DFT results

Within r²SCAN, Ti₄AlC₃ in P6₃/mmc, hexagonal is found to have a stiffness coefficient c11 of 410 GPa, a stiffness coefficient c12 of 87.2 GPa, a stiffness coefficient c13 of 79.2 GPa, a stiffness coefficient c33 of 343 GPa and a stiffness coefficient c44 of 141 GPa. alpha-AgCuPO₄ was studied in r²SCAN shifted to the HSE06 gap, where its refractive index n (λ → ∞) equals 1.95, its high-frequency dielectric constant ε∞ equals 3.79, its n(589 nm) equals 2.05, its long-wavelength Δn equals 0.145, its Δn(589 nm) equals 0.207 and its Abbe number (νd) equals 7.7. Within r²SCAN, Cd2PaPuO8 in Cmmm is found to have an electric field gradient (EFG) Vzz at cadmium nuclei of 3.07 ×10²¹ V/m² and a η of the EFG at Cd of 0.31. Zr₃PdN in Cmcm, orthorhombic was studied in r²SCAN, where its mean Bader basin volume V_Bader of Zr equals 15.5 Å3, its mean Bader basin volume V_Bader of Pd equals 26.4 Å3 and its mean Bader basin volume V_Bader of N equals 12.7 Å3. Within r²SCAN+rVV10, Cs₃I₂F in Cmcm, orthorhombic is found to have a Cs 5p electron count per atom (filled states) of 6.0, a DOS-weighted average of E − E_VBM over occupied Cs 5p states of -7.27 eV, an I 5p electron count per atom (filled states) of 5.7, a DOS-weighted average of E − E_VBM over occupied I 5p states of -0.90 eV, a F 2p electron count per atom (filled states) of 5.9 and a DOS-weighted average of E − E_VBM over occupied F 2p states of -2.04 eV. The Mössbauer signal from 99Ru nuclei in CaLa₂RuC₄ in C2/m, monoclinic was studied in r²SCAN, where its ruthenium isomer shift referenced to metallic ruthenium equals -0.06 mm/s, its eQV_zz(Ru) equals -1.83 mm/s, its electric field gradient (EFG) Vzz at ruthenium nuclei equals -23.6 ×10²¹ V/m² and its η of the EFG at Ru equals 0.16. Rb₂PbSb₂ in C2/m, monoclinic was studied in r²SCAN+rVV10, where its Sb–Sb nearest-neighbor distance equals 2.88 Å, its nearest-neighbour Pb–Sb distance equals 3.03 Å, its nearest-neighbour Rb–Sb distance equals 3.60 Å and its nearest-neighbour Rb–Pb distance equals 3.73 Å. Within r²SCAN, YAg₂Al₂ in P4/nmm, tetragonal is found to have a nearest-neighbour Ag–Al distance of 2.48 Å and a nearest-neighbour Y–Ag distance of 3.25 Å. Sr₂SbCl in I4₁/amd, tetragonal was studied in r²SCAN+rVV10 shifted to the HSE06 gap, where its refractive index n (λ → ∞) equals 2.50, its high-frequency dielectric constant ε∞ equals 6.26, its n(589 nm) equals 2.93, its long-wavelength Δn equals 0.124, its Δn(589 nm) equals 0.008 and its energy at which direct absorption first reaches 1 per micrometre equals 1.43 eV. C4H7I2NS2 in Cc was studied in r²SCAN+rVV10, where its E_hull equals 154 meV per atom, its crystal binding energy relative to isolated atoms equals 3.91 eV per atom, its ρ equals 2.73 g cm⁻³ and its formation energy per atom including spin-orbit coupling equals -0.095 eV per atom. YbAuSn in Imm2 was studied in r²SCAN, where its stiffness coefficient c44 equals 37.3 GPa, its stiffness coefficient c55 equals 37.7 GPa and its stiffness coefficient c66 equals 37.6 GPa. Mg2Al2Te2S3 in P-3m1 was studied in r²SCAN+rVV10, where its VB1–VB2 splitting equals 0.00 eV. Within r²SCAN, Cu₂SnP₂ in P3̄m1, trigonal is found to have a bulk modulus B of 91 GPa. Ti₄RhAg in P4/mmm, tetragonal was studied in r²SCAN, where its formation energy from the elements equals -0.34 eV per atom. Within r²SCAN+rVV10, NaCuThTe₃ in Cmcm, orthorhombic is found to have a magnitude of the Cu quadrupole coupling constant of 1.12 MHz, a highest nuclear quadrupole resonance frequency of copper of 0.581 MHz, an electric field gradient (EFG) Vzz at thorium nuclei of 4.84 ×10²¹ V/m², a η of the EFG at Th of 0.82, a magnitude of the Th quadrupole coupling constant of 364 MHz and a highest nuclear quadrupole resonance frequency of thorium of 99.1 MHz. Ca₂Ni₂Sn in Immm, orthorhombic was studied in r²SCAN, where its N(EF) with SOC equals 0.64 per eV per atom. Cs2KUSe4 in P2/m was studied in r²SCAN+rVV10, where its splitting between the top valence band and the next same-spin band equals 0.15 eV. C20H28N4NiO14 in P-1 was studied in r²SCAN+rVV10, where its stiffness coefficient c45 equals -0.7 GPa, its stiffness coefficient c46 equals -1.1 GPa and its stiffness coefficient c56 equals -2.3 GPa. Within r²SCAN, MgAu5Ga in P4/mmm is found to have an avg. Bader charge (Mg) of 1.65 e, an avg. Bader charge (Au) of -0.48 e and an avg. Bader charge (Ga) of 0.77 e. Ta3W2Ru in P4/mmm was studied in r²SCAN (remark: metallic, and in good metals electrons carry most of the heat), where its electronic thermal conductivity from the Wiedemann–Franz law at 300 K equals 70 W/m·K, its bulk-to-shear modulus ratio equals 2.63, its longitudinal sound velocity equals 4.85 km/s, its transverse speed of sound equals 2.43 km/s, its average sound velocity equals 2.73 km/s, its Debye temperature θD equals 320 K and its κph,min equals 0.84 W/m·K. Within r²SCAN, cubic BaPbO₃ is found to have an electric field gradient (EFG) Vzz at barium nuclei of 0.00 ×10²¹ V/m², an electric field gradient (EFG) Vzz at lead nuclei of 0.00 ×10²¹ V/m², an electric field gradient (EFG) Vzz at oxygen nuclei of 13.0 ×10²¹ V/m², a η of the EFG at O of 0.00, a magnitude of the O quadrupole coupling constant of 8.06 MHz and a highest nuclear quadrupole resonance frequency of oxygen of 2.42 MHz. The 193Ir Mössbauer spectrum of YIrH3 in Cmcm was studied in r²SCAN, where its iridium isomer shift referenced to metallic iridium equals 0.30 mm/s. SrY₂Si₃O₁₀ in P1̄, triclinic was studied in r²SCAN, where its VB1–VB2 splitting equals 0.02 eV. MoNiB in Pnma, orthorhombic was studied in r²SCAN, where its interband imaginary permittivity ε″ at 3 eV equals 21 and its interband imaginary permittivity ε″ at 5 eV equals 14. Within r²SCAN+rVV10, Ba₃AsI₂ in C2/m, monoclinic is found to have an electronic density of states at the Fermi level N(EF) of 0.40 per eV per atom. Within HSE06, RbCrGe₂Cl₈ in P3̄, trigonal is found to have a computed direct band gap of 3.27 eV. CaPt2Si2 in P4/nmm was studied in r²SCAN, where its R(450 nm) equals 46 %, its R(550 nm) equals 61 %, its R(633 nm) equals 62 % and its R(650 nm) equals 64 %. Sc₄PtAgAu₂ in R3̄m, rhombohedral was studied in r²SCAN, where its electronic density of states at the Fermi level N(EF) equals 0.62 per eV per atom. Within r²SCAN+U, Gd₅V₂O₁₂ in C2, monoclinic is found to have an electron effective mass of 7.80 m0. Ba2Ge5Si3O18 in P-6 was studied in r²SCAN, where its formation energy from the elements equals -2.47 eV per atom. RbLa2Ti2NbO10 in P4mm was studied in r²SCAN, where its VB1–VB2 splitting equals 0.00 eV. Within r²SCAN, Pd12Sn3Ge in P4/mmm is found to have a volume-specific absorption cross-section σ_abs/V of a small sphere in H₂O (400–700 nm) of 12 μm²/μm³ and a volume-specific absorption cross-section σ_abs/V of a small sphere in H₂O (700–1350 nm) of 2.4 μm²/μm³.